Computed values

When the transition state of the gas-phase abstraction BBr3 + SiCl3 → BBr2 + SiBrCl3 (doublet path) is calculated with ωB97X-D3(BJ), the magnitude of ν_imag is 150 cm⁻¹, the internuclear distance R(B–Si) of the additional bond between the two reactant fragments is 2.59 angstrom, the Mayer bond order of the extra boron–silicon bond connecting the two reactant fragments is 0.30, the Hirshfeld fragment charge (first reactant) is -0.01 e and the net spin population on the first reactant fragment is 0.78.

We ran ωB97X-D3(BJ) on the gas-phase Mo(CO)5 + HI → MoHI(CO)5 oxidative addition transition state (step 2 of the 2-step singlet mechanism) and found that its magnitude of ν_imag is 48 cm⁻¹ and its Hirshfeld fragment charge (first reactant) is 0.04 e.

We ran ωB97X-D3(BJ) on the transition state of the gas-phase ligand exchange Pt(acac)2 + Si2H6 → PtH(acac) + CH3C(O)CHC(CH3)OSiH2SiH3 (singlet path, step 2 of 2; acac: acetylacetonate) and found that its magnitude of ν_imag is 104 cm⁻¹, its internuclear distance R(Pt–Si) of the additional bond between the two reactant fragments is 2.36 angstrom, its Mayer bond order of the extra platinum–silicon bond connecting the two reactant fragments is 0.80 and its Hirshfeld fragment charge (first reactant) is 0.14 e.

When the transition state of the gas-phase abstraction Ir(EtCp)(chd) + CH3 → Ir(cyclo[C(CHCH3)CHCHCHCH])(chd) + CH4 (doublet path; chd: 1,3-cyclohexadiene) is calculated with ωB97X-D3(BJ), the magnitude of ν_imag is 1698 cm⁻¹, the Hirshfeld fragment charge (first reactant) is 0.02 e and the net spin population on the first reactant fragment is 0.47.

When the transition state of the gas-phase reaction MoH2Cp2 + Si(OH)4 → MoH2(OSi(OH)3)Cp + CpH (singlet path; second reactant: a molecular model of a silanol, in a model with no Si-H; surface modeled: silica) is calculated with ωB97X-D3(BJ), the magnitude of ν_imag is 1373 cm⁻¹ and the Hirshfeld fragment charge (first reactant) is 0.18 e.

When the transition state of the gas-phase oxygen transfer Ru(C2H5)Cp(CO) + N2O → RuO(C2H5)Cp(CO) + N2 (singlet-state reaction) is calculated with ωB97X-D3(BJ), the magnitude of ν_imag is 915 cm⁻¹, the internuclear distance R(Ru–N) of the additional bond between the two reactant fragments is 3.08 angstrom, the Mayer bond order of the extra ruthenium–nitrogen bond connecting the two reactant fragments is 0.15 and the Hirshfeld fragment charge (first reactant) is 0.04 e.

When the transition state for gas-phase ligand exchange between TiI4 and BCl3 to give TiClI3 and BCl2I (step 1 of the 2-step singlet mechanism) is calculated with ωB97X-D3(BJ), the magnitude of ν_imag is 97 cm⁻¹ and the Hirshfeld fragment charge (first reactant) is 0.04 e.

When the gas-phase CuCl + CH3OH → CuH(CH3O)Cl oxidative addition transition state (reaction path with spin multiplicity 3) is calculated with ωB97X-D3(BJ), the magnitude of ν_imag is 1420 cm⁻¹, the Hirshfeld fragment charge (first reactant) is 0.12 e and the net spin population on the first reactant fragment is 1.18.